{"compound": "Zn2In2S5", "space_group": "P63mc", "method": "r2SCAN+rVV10", "magnetic moment [μB/atom]": 0.00}
{"compound": "MgZn3Se4", "space_group": "I-42m, tetragonal", "system": "wavelength: 589", "method": "HSE06", "n(589 nm, HSE06)": 2.44, "HSE06 birefringence at 589 nm": 0.000}
{"compound": "Ca2Ru5Ga9", "space_group": "I4/mmm, tetragonal", "method": "r2SCAN", "shear modulus [GPa]": 76, "Young's modulus [GPa]": 193}
{"compound": "Nb2Ru5SiB2", "space_group": "P4/mbm, tetragonal", "method": "r2SCAN", "mass density [g/cc]": 9.85, "energy relative to competing phases [meV/atom]": -128, "atomization energy per atom [eV atom⁻¹]": 6.79, "total DOS at the Fermi energy [per eV per atom]": 0.33}